Simulation summary

r2SCAN run on the Σ35 (513)[11-2] symmetric tilt grain boundary in fcc Ag finished: nearest-neighbour Ag–Ag spacing (minimum) = 2.70 Å